Computed values

Q: What does HSE06 give for the S–vacancy pair moving on the O sublattice in wurtzite ZnO in P63mc (path: the lowest for long-range travel within one plane, charge +2) (remark: a rival form or path lies close; not checked against measurements)?
A: The lowest principal value of the saddle's elastic dipole less the ground state's orientation average (positive if it expands the crystal) is -9.3 eV, the middle principal value of the saddle's elastic dipole less the ground state's orientation average (positive if it expands the crystal) is -2.3 eV and the highest principal value of the saddle's elastic dipole less the ground state's orientation average (positive if it expands the crystal) is 1.0 eV.

Q: What does HSE06 give for Ga migration by the interstitial mechanism in zinc-blende AlAs in F-43m (path: the lowest for long-range travel, charge +1) (remark: not checked against measurements)?
A: The lowest principal value of the saddle's elastic dipole less the ground state's orientation average (positive if it expands the crystal) is -4.0 eV, the middle principal value of the saddle's elastic dipole less the ground state's orientation average (positive if it expands the crystal) is 0.0 eV and the highest principal value of the saddle's elastic dipole less the ground state's orientation average (positive if it expands the crystal) is 14.6 eV.

Q: What does PBEsol give for Ag migration by the interstitial mechanism in anatase TiO2 in I41/amd (path: the lowest for long-range travel, charge +1) (remark: not checked against measurements)?
A: The lowest principal value of the saddle's elastic dipole less the ground state's orientation average (positive if it expands the crystal) is -4.7 eV, the middle principal value of the saddle's elastic dipole less the ground state's orientation average (positive if it expands the crystal) is 6.7 eV and the highest principal value of the saddle's elastic dipole less the ground state's orientation average (positive if it expands the crystal) is 13.2 eV.

Task: estimate the HSE06 result for Ni migration by the interstitial mechanism in zinc-blende ZnS in F-43m (path: the lowest for long-range travel, charge 0) (remark: not checked against measurements).
Answer: lowest principal value of the saddle's elastic dipole less the ground state's orientation average (positive if it expands the crystal) -1.7 eV, middle principal value of the saddle's elastic dipole less the ground state's orientation average (positive if it expands the crystal) -1.6 eV and highest principal value of the saddle's elastic dipole less the ground state's orientation average (positive if it expands the crystal) 3.9 eV